Relaxed structures from a DFT study of these cases, among others:
- the reaction HCl(g) → HCl(surface, split or whole) on initially bare β-Si3N4(10-10), after adsorbing 0.8 HCl per nm²
- the reaction HCl(g) → HCl(surface, split or whole) on initially bare β-Si3N4(10-10), after adsorbing 1.5 HCl per nm²
- the reaction HCl(g) → HCl(surface, split or whole) on initially bare β-Si3N4(10-10), after adsorbing 2.3 HCl per nm²
- the reaction HCl(g) → HCl(surface, split or whole) on initially bare β-Si3N4(10-10), after adsorbing 3.0 HCl per nm²
- the reaction HCl(g) → HCl(surface, split or whole) on initially bare β-Si3N4(10-10), after adsorbing 4.5 HCl per nm²
- the removal of one surface atom as NH3(g) on initially bare β-Si3N4(10-10), after adsorbing 4.5 HCl per nm²
- the reaction HCl(g) → HCl(surface, split or whole) on initially bare β-Si3N4(10-10), after adsorbing 6.8 HCl per nm²
- the removal of one surface atom as SiCl4(g) on initially bare β-Si3N4(10-10), after adsorbing 6.8 HCl per nm²

They can include metastable forms and reference structures, such as a clean host or a free molecule. Learned potentials proposed many of the starting structures, and made any amorphous part.

The surface at one coverage (ClH13N48Si36), relaxed in r2SCAN+rVV10 with the first 48 atoms held:
98
Lattice="11.5584 0 0 -1.5723 11.451 0 0 0 26" pbc="T T F"
H 10.957 0.417 2
H 8.768 2.325 2
H 6.58 4.234 2
H 4.391 6.142 2
H 2.203 8.051 2
H 0.014 9.96 2
H 4.838 0.961 3.159
H 2.649 2.869 3.159
H 0.461 4.778 3.159
H 9.831 6.686 3.159
H 7.642 8.595 3.159
H 5.454 10.504 3.159
Si 10.872 0.317 3.477
Si 8.683 2.225 3.477
Si 6.495 4.134 3.477
Si 4.306 6.042 3.477
Si 2.118 7.951 3.477
Si -0.071 9.859 3.477
N 5.232 0.477 3.955
N 9.247 0.663 3.975
N 3.044 2.386 3.955
N 7.058 2.571 3.975
N 0.855 4.294 3.955
N 4.87 4.48 3.975
N 10.225 6.203 3.955
N 2.681 6.388 3.975
N 8.037 8.111 3.955
N 0.493 8.297 3.975
N 5.848 10.02 3.955
N 9.863 10.205 3.975
N 0.355 1.511 4.179
N 9.725 3.42 4.179
N 7.536 5.328 4.179
N 5.348 7.237 4.179
N 3.159 9.145 4.179
N 0.971 11.054 4.179
Si 1.998 1.187 4.629
Si -0.191 3.095 4.629
Si 9.18 5.003 4.629
Si 6.991 6.912 4.629
Si 4.803 8.82 4.629
Si 2.614 10.729 4.629
Si 6.138 1.516 4.997
Si 3.95 3.425 4.997
Si 1.761 5.333 4.997
Si -0.427 7.242 4.997
Si 8.943 9.15 4.997
Si 6.754 11.059 4.997
N 7.265 0.595 5.907
N 5.073 2.524 5.92
N 2.886 4.416 5.921
N 0.699 6.346 5.905
N 10.078 8.245 5.922
N 7.868 10.142 5.921
N -0.001 3.262 6.345
N 2.081 1.257 6.386
N 7.136 7.037 6.356
N 2.732 10.861 6.367
N 9.171 4.947 6.453
N 4.745 8.738 6.477
Si 3.4 0.56 7.35
Si 1.125 2.406 7.309
Si 10.615 4.305 7.408
Si 8.363 6.289 7.379
Si 6.256 8.156 7.394
Si 3.978 10.164 7.403
Si 3.022 4.597 7.627
Si 7.411 0.728 7.667
Si 5.196 2.593 7.671
Si 0.814 6.431 7.651
Si 10.142 8.322 7.68
Si 7.951 10.284 7.689
Si 3.696 7.539 7.799
N 6.938 2.425 7.919
Si 8.072 3.651 7.878
N 2.582 6.273 7.883
N 9.102 0.487 8.039
N 0.312 8.085 8.042
N 9.688 10.004 8.022
N 4.681 4.261 8.076
Si -0.81 11.24 8.166
N 9.611 3.19 8.33
N 2.057 3.405 8.328
N 7.369 5.128 8.331
Si 5.762 5.469 8.316
N 5.218 7.023 8.338
N 2.995 8.981 8.349
Si 1.379 9.297 8.268
N 0.812 10.857 8.34
N 0.194 1.334 8.358
N 4.17 1.548 8.385
N -0.061 5.275 8.359
N 9.235 7.19 8.388
N 7.018 9.155 8.387
N 4.833 11.113 8.371
Si 10.085 1.621 8.822
H 2.525 2.882 9.064
Cl 10.003 1.437 10.85

The surface at one coverage (Cl2H14N48Si36), relaxed in r2SCAN+rVV10 with the first 48 atoms held:
100
Lattice="11.5584 0 0 -1.5723 11.451 0 0 0 26" pbc="T T F"
H 10.957 0.417 2
H 8.768 2.325 2
H 6.58 4.234 2
H 4.391 6.142 2
H 2.203 8.051 2
H 0.014 9.96 2
H 4.838 0.961 3.159
H 2.649 2.869 3.159
H 0.461 4.778 3.159
H 9.831 6.686 3.159
H 7.642 8.595 3.159
H 5.454 10.504 3.159
Si 10.872 0.317 3.477
Si 8.683 2.225 3.477
Si 6.495 4.134 3.477
Si 4.306 6.042 3.477
Si 2.118 7.951 3.477
Si -0.071 9.859 3.477
N 5.232 0.477 3.955
N 9.247 0.663 3.975
N 3.044 2.386 3.955
N 7.058 2.571 3.975
N 0.855 4.294 3.955
N 4.87 4.48 3.975
N 10.225 6.203 3.955
N 2.681 6.388 3.975
N 8.037 8.111 3.955
N 0.493 8.297 3.975
N 5.848 10.02 3.955
N 9.863 10.205 3.975
N 0.355 1.511 4.179
N 9.725 3.42 4.179
N 7.536 5.328 4.179
N 5.348 7.237 4.179
N 3.159 9.145 4.179
N 0.971 11.054 4.179
Si 1.998 1.187 4.629
Si -0.191 3.095 4.629
Si 9.18 5.003 4.629
Si 6.991 6.912 4.629
Si 4.803 8.82 4.629
Si 2.614 10.729 4.629
Si 6.138 1.516 4.997
Si 3.95 3.425 4.997
Si 1.761 5.333 4.997
Si -0.427 7.242 4.997
Si 8.943 9.15 4.997
Si 6.754 11.059 4.997
N 7.262 0.598 5.938
N 5.065 2.51 5.938
N 2.874 4.409 5.942
N 0.711 6.348 5.931
N 10.085 8.257 5.931
N 7.863 10.13 5.943
N -0.046 3.231 6.346
N 7.134 7.052 6.346
N 2.048 1.221 6.384
N 9.243 5.051 6.383
N 4.856 8.854 6.384
N 2.709 10.813 6.371
Si 3.366 0.512 7.342
Si 1.075 2.367 7.299
Si 6.122 8.047 7.298
Si 3.97 10.065 7.342
Si 10.515 4.282 7.358
Si 8.308 6.209 7.358
Si 7.333 0.65 7.71
Si 5.119 2.58 7.71
Si 3.013 4.508 7.666
Si 0.723 6.342 7.69
Si 10.087 8.257 7.689
Si 7.955 10.277 7.667
N 9.031 0.406 8.126
N 6.83 2.306 8.074
Si 7.917 3.541 8.136
N 4.648 4.228 8.125
N 2.463 6.129 8.063
N 0.247 8.011 8.091
N 9.638 9.951 8.062
Si 3.559 7.346 8.152
Si 1.321 9.23 8.211
Si -0.851 11.191 8.151
N 0.132 1.278 8.329
N 9.517 3.127 8.28
N 2.003 3.331 8.335
N 7.291 5.069 8.28
N 5.164 6.97 8.328
N 2.945 8.892 8.304
N 6.943 9.102 8.335
N 0.765 10.792 8.303
N 4.125 1.479 8.392
N -0.187 5.207 8.38
N 9.103 7.186 8.381
N 4.819 10.955 8.391
Si 10.041 1.585 8.814
Si 5.691 5.378 8.813
H 2.451 2.804 9.079
H 6.367 9.457 9.093
Cl 9.985 1.488 10.852
Cl 5.608 5.304 10.851

The surface at one coverage (Cl3H15N48Si36), relaxed in r2SCAN+rVV10 with the first 48 atoms held:
102
Lattice="11.5584 0 0 -1.5723 11.451 0 0 0 26" pbc="T T F"
H 10.957 0.417 2
H 8.768 2.325 2
H 6.58 4.234 2
H 4.391 6.142 2
H 2.203 8.051 2
H 0.014 9.96 2
H 4.838 0.961 3.159
H 2.649 2.869 3.159
H 0.461 4.778 3.159
H 9.831 6.686 3.159
H 7.642 8.595 3.159
H 5.454 10.504 3.159
Si 10.872 0.317 3.477
Si 8.683 2.225 3.477
Si 6.495 4.134 3.477
Si 4.306 6.042 3.477
Si 2.118 7.951 3.477
Si -0.071 9.859 3.477
N 5.232 0.477 3.955
N 9.247 0.663 3.975
N 3.044 2.386 3.955
N 7.058 2.571 3.975
N 0.855 4.294 3.955
N 4.87 4.48 3.975
N 10.225 6.203 3.955
N 2.681 6.388 3.975
N 8.037 8.111 3.955
N 0.493 8.297 3.975
N 5.848 10.02 3.955
N 9.863 10.205 3.975
N 0.355 1.511 4.179
N 9.725 3.42 4.179
N 7.536 5.328 4.179
N 5.348 7.237 4.179
N 3.159 9.145 4.179
N 0.971 11.054 4.179
Si 1.998 1.187 4.629
Si -0.191 3.095 4.629
Si 9.18 5.003 4.629
Si 6.991 6.912 4.629
Si 4.803 8.82 4.629
Si 2.614 10.729 4.629
Si 6.138 1.516 4.997
Si 3.95 3.425 4.997
Si 1.761 5.333 4.997
Si -0.427 7.242 4.997
Si 8.943 9.15 4.997
Si 6.754 11.059 4.997
N 7.251 0.592 5.945
N 5.077 2.522 5.938
N 2.874 4.409 5.945
N 0.7 6.339 5.938
N 10.055 8.226 5.945
N 7.881 10.156 5.938
N -0.041 3.23 6.348
N 7.141 7.048 6.348
N 2.764 10.864 6.348
N 2.059 1.218 6.378
N 9.24 5.035 6.378
N 4.863 8.852 6.378
Si 1.078 2.34 7.292
Si 8.259 6.157 7.292
Si 3.882 9.974 7.292
Si 3.341 0.451 7.355
Si 10.523 4.268 7.355
Si 6.146 8.085 7.355
Si 7.377 0.685 7.671
Si 5.094 2.56 7.706
Si 3 4.502 7.671
Si 0.717 6.377 7.706
Si 10.182 8.319 7.671
Si 7.898 10.194 7.706
N 9.013 0.385 8.137
N 6.821 2.296 8.084
N 4.636 4.202 8.137
N 2.444 6.114 8.084
N 0.259 8.019 8.137
N 9.626 9.931 8.084
Si 7.917 3.523 8.161
Si 3.54 7.34 8.161
Si -0.837 11.157 8.161
N 0.124 1.247 8.302
N 9.518 3.11 8.279
N 1.982 3.323 8.332
N 7.305 5.064 8.302
N 5.141 6.927 8.279
N 9.164 7.141 8.332
N 2.928 8.881 8.302
N 0.764 10.744 8.279
N 4.787 10.957 8.332
N 4.129 1.436 8.381
N -0.248 5.252 8.382
N 6.933 9.07 8.382
Si 10.046 1.555 8.802
Si 5.669 5.372 8.802
Si 1.292 9.189 8.802
H 2.405 2.815 9.104
H 9.584 6.634 9.105
H 5.209 10.449 9.104
Cl 10 1.48 10.844
Cl 5.623 5.297 10.844
Cl 1.246 9.113 10.843

The surface at one coverage (Cl4H16N48Si36), relaxed in r2SCAN+rVV10 with the first 48 atoms held:
104
Lattice="11.5584 0 0 -1.5723 11.451 0 0 0 26" pbc="T T F"
H 10.957 0.417 2
H 8.768 2.325 2
H 6.58 4.234 2
H 4.391 6.142 2
H 2.203 8.051 2
H 0.014 9.96 2
H 4.838 0.961 3.159
H 2.649 2.869 3.159
H 0.461 4.778 3.159
H 9.831 6.686 3.159
H 7.642 8.595 3.159
H 5.454 10.504 3.159
Si 10.872 0.317 3.477
Si 8.683 2.225 3.477
Si 6.495 4.134 3.477
Si 4.306 6.042 3.477
Si 2.118 7.951 3.477
Si -0.071 9.859 3.477
N 5.232 0.477 3.955
N 9.247 0.663 3.975
N 3.044 2.386 3.955
N 7.058 2.571 3.975
N 0.855 4.294 3.955
N 4.87 4.48 3.975
N 10.225 6.203 3.955
N 2.681 6.388 3.975
N 8.037 8.111 3.955
N 0.493 8.297 3.975
N 5.848 10.02 3.955
N 9.863 10.205 3.975
N 0.355 1.511 4.179
N 9.725 3.42 4.179
N 7.536 5.328 4.179
N 5.348 7.237 4.179
N 3.159 9.145 4.179
N 0.971 11.054 4.179
Si 1.998 1.187 4.629
Si -0.191 3.095 4.629
Si 9.18 5.003 4.629
Si 6.991 6.912 4.629
Si 4.803 8.82 4.629
Si 2.614 10.729 4.629
Si 6.138 1.516 4.997
Si 3.95 3.425 4.997
Si 1.761 5.333 4.997
Si -0.427 7.242 4.997
Si 8.943 9.15 4.997
Si 6.754 11.059 4.997
N 7.255 0.591 5.944
N 5.078 2.519 5.945
N 0.689 6.316 5.944
N 10.071 8.245 5.945
N 2.87 4.413 5.95
N 7.863 10.139 5.95
N 2.083 1.252 6.36
N -0.064 3.226 6.36
N 9.3 5.093 6.351
N 7.076 6.977 6.36
N 4.929 8.951 6.36
N 2.735 10.819 6.351
Si 3.333 0.442 7.334
Si 1.081 2.334 7.283
Si 10.409 4.192 7.322
Si 8.325 6.168 7.334
Si 6.075 8.06 7.283
Si 3.844 9.917 7.322
Si 7.362 0.719 7.67
Si 5.126 2.513 7.716
Si 2.953 4.525 7.681
Si 0.796 6.445 7.67
Si 10.119 8.238 7.716
Si 7.945 10.25 7.681
N 9.013 0.396 8.124
N 6.818 2.285 8.143
N 4.612 4.184 8.126
N 2.447 6.121 8.124
N 0.253 8.01 8.143
N 9.605 9.909 8.126
N 7.31 5.016 8.234
Si 5.711 5.408 8.192
N 0.745 10.742 8.234
Si -0.854 11.133 8.192
N 0.12 1.232 8.257
N -0.211 5.225 8.291
N 5.113 6.957 8.257
N 4.783 10.949 8.29
N 4.11 1.421 8.385
N 9.496 3.136 8.401
N 1.971 3.312 8.35
N 9.103 7.147 8.385
N 2.93 8.861 8.401
N 6.965 9.037 8.351
Si 10.062 1.557 8.809
Si 7.841 3.476 8.803
Si 3.497 7.282 8.809
Si 1.276 9.202 8.803
H 2.491 2.74 9.018
H 7.49 8.461 9.012
H -0.451 5.281 9.271
H 4.548 11.001 9.273
Cl 10.16 1.267 10.836
Cl 7.58 3.545 10.837
Cl 3.595 6.992 10.836
Cl 1.015 9.27 10.837

The surface at one coverage (Cl6H18N48Si36), relaxed in r2SCAN+rVV10 with the first 48 atoms held:
108
Lattice="11.5584 0 0 -1.5723 11.451 0 0 0 26" pbc="T T F"
H 10.957 0.417 2
H 8.768 2.325 2
H 6.58 4.234 2
H 4.391 6.142 2
H 2.203 8.051 2
H 0.014 9.96 2
H 4.838 0.961 3.159
H 2.649 2.869 3.159
H 0.461 4.778 3.159
H 9.831 6.686 3.159
H 7.642 8.595 3.159
H 5.454 10.504 3.159
Si 10.872 0.317 3.477
Si 8.683 2.225 3.477
Si 6.495 4.134 3.477
Si 4.306 6.042 3.477
Si 2.118 7.951 3.477
Si -0.071 9.859 3.477
N 5.232 0.477 3.955
N 9.247 0.663 3.975
N 3.044 2.386 3.955
N 7.058 2.571 3.975
N 0.855 4.294 3.955
N 4.87 4.48 3.975
N 10.225 6.203 3.955
N 2.681 6.388 3.975
N 8.037 8.111 3.955
N 0.493 8.297 3.975
N 5.848 10.02 3.955
N 9.863 10.205 3.975
N 0.355 1.511 4.179
N 9.725 3.42 4.179
N 7.536 5.328 4.179
N 5.348 7.237 4.179
N 3.159 9.145 4.179
N 0.971 11.054 4.179
Si 1.998 1.187 4.629
Si -0.191 3.095 4.629
Si 9.18 5.003 4.629
Si 6.991 6.912 4.629
Si 4.803 8.82 4.629
Si 2.614 10.729 4.629
Si 6.138 1.516 4.997
Si 3.95 3.425 4.997
Si 1.761 5.333 4.997
Si -0.427 7.242 4.997
Si 8.943 9.15 4.997
Si 6.754 11.059 4.997
N 7.26 0.589 5.948
N 5.057 2.509 5.948
N 2.883 4.406 5.947
N 0.68 6.326 5.949
N 10.064 8.223 5.947
N 7.862 10.143 5.948
N 2.12 1.294 6.351
N -0.072 3.199 6.356
N 9.301 5.111 6.351
N 7.11 7.016 6.356
N 4.924 8.928 6.351
N 2.733 10.833 6.356
Si 3.253 0.392 7.305
Si 1.069 2.296 7.305
Si 10.434 4.209 7.304
Si 8.25 6.113 7.305
Si 6.057 8.026 7.305
Si 3.873 9.93 7.305
Si 7.4 0.741 7.672
Si 5.2 2.659 7.673
Si 3.023 4.558 7.672
Si 0.823 6.476 7.673
Si 10.205 8.375 7.672
Si 8.005 10.293 7.673
N 6.852 2.333 8.045
N 2.476 6.15 8.045
N 9.657 9.967 8.045
N 9.047 0.43 8.206
N 4.67 4.247 8.205
N 0.293 8.064 8.206
N 4.163 1.452 8.287
N 1.979 3.358 8.286
N -0.214 5.269 8.287
N 9.161 7.175 8.286
N 6.968 9.086 8.287
N 4.784 10.992 8.287
N 0.164 1.25 8.36
N 9.513 3.176 8.36
N 7.345 5.067 8.361
N 5.137 6.993 8.36
N 2.968 8.884 8.36
N 0.759 10.81 8.36
Si 7.874 3.486 8.782
Si 3.497 7.303 8.782
Si -0.88 11.12 8.782
Si 10.113 1.636 8.857
Si 5.736 5.453 8.857
Si 1.359 9.27 8.857
H 4.126 1.304 9.286
H 1.963 3.192 9.283
H -0.254 5.123 9.286
H 9.149 7.005 9.283
H 6.93 8.938 9.286
H 4.772 10.822 9.283
Cl 7.54 3.094 10.77
Cl 3.163 6.912 10.77
Cl -1.214 10.728 10.77
Cl 10.257 1.793 10.903
Cl 5.878 5.608 10.904
Cl 1.502 9.426 10.903

The surface at one coverage (Cl9H21N48Si36), relaxed in r2SCAN+rVV10 with the first 48 atoms held:
114
Lattice="11.5584 0 0 -1.5723 11.451 0 0 0 26" pbc="T T F"
H 10.957 0.417 2
H 8.768 2.325 2
H 6.58 4.234 2
H 4.391 6.142 2
H 2.203 8.051 2
H 0.014 9.96 2
H 4.838 0.961 3.159
H 2.649 2.869 3.159
H 0.461 4.778 3.159
H 9.831 6.686 3.159
H 7.642 8.595 3.159
H 5.454 10.504 3.159
Si 10.872 0.317 3.477
Si 8.683 2.225 3.477
Si 6.495 4.134 3.477
Si 4.306 6.042 3.477
Si 2.118 7.951 3.477
Si -0.071 9.859 3.477
N 5.232 0.477 3.955
N 9.247 0.663 3.975
N 3.044 2.386 3.955
N 7.058 2.571 3.975
N 0.855 4.294 3.955
N 4.87 4.48 3.975
N 10.225 6.203 3.955
N 2.681 6.388 3.975
N 8.037 8.111 3.955
N 0.493 8.297 3.975
N 5.848 10.02 3.955
N 9.863 10.205 3.975
N 0.355 1.511 4.179
N 9.725 3.42 4.179
N 7.536 5.328 4.179
N 5.348 7.237 4.179
N 3.159 9.145 4.179
N 0.971 11.054 4.179
Si 1.998 1.187 4.629
Si -0.191 3.095 4.629
Si 9.18 5.003 4.629
Si 6.991 6.912 4.629
Si 4.803 8.82 4.629
Si 2.614 10.729 4.629
Si 6.138 1.516 4.997
Si 3.95 3.425 4.997
Si 1.761 5.333 4.997
Si -0.427 7.242 4.997
Si 8.943 9.15 4.997
Si 6.754 11.059 4.997
N 7.25 0.581 5.944
N 5.054 2.496 5.941
N 2.862 4.403 5.935
N 0.697 6.344 5.943
N 7.879 10.141 5.934
N 10.055 8.217 5.981
N -0.068 3.195 6.345
N 2.09 1.281 6.354
N 9.339 5.161 6.363
N 7.131 7.033 6.363
N 4.916 8.902 6.353
N 2.723 10.825 6.356
Si 3.239 0.391 7.296
Si 1.041 2.283 7.318
Si 10.491 4.244 7.292
Si 8.272 6.15 7.322
Si 6.044 8 7.32
Si 3.871 9.918 7.298
Si 7.372 0.726 7.678
Si 5.183 2.633 7.673
Si 2.993 4.543 7.654
Si 0.86 6.511 7.661
Si 10.22 8.378 7.709
Si 7.997 10.284 7.652
H 7.471 3.009 7.941
N 9.039 0.42 8.099
N 6.798 2.274 8.141
N 4.633 4.229 8.091
N 2.485 6.144 8.084
N 9.637 9.945 8.141
N 0.326 8.099 8.175
N 4.143 1.435 8.287
N 1.942 3.357 8.289
N -0.184 5.323 8.277
N 2.973 8.866 8.345
N 6.966 9.08 8.255
N 0.739 10.813 8.345
N 4.773 10.966 8.291
N 0.132 1.241 8.394
N 9.688 3.204 8.39
N 7.301 5.198 8.359
N 5.144 6.967 8.413
N 9.195 7.156 8.444
Si 10.046 1.606 8.816
Si 5.678 5.369 8.824
Si 3.511 7.301 8.814
Si 1.386 9.299 8.842
Si -0.881 11.136 8.8
H 7.784 4.623 9.036
H 9.417 3.69 9.24
H -0.005 5.008 9.222
H 3.991 1.392 9.287
H 2.044 3.119 9.27
H 6.857 9.015 9.258
H 4.63 10.904 9.289
Si 9.134 6.96 10.145
Cl 9.602 1.627 10.836
Cl 5.702 4.836 10.816
Cl 3.313 6.986 10.832
Cl 9.141 5.045 10.927
Cl 1.664 9.606 10.872
Cl -1.117 11.014 10.856
Cl -0.802 7.704 11.09
Cl 7.532 7.827 11.085
H 1.943 1.182 11.36
Cl 2.79 2.163 11.463
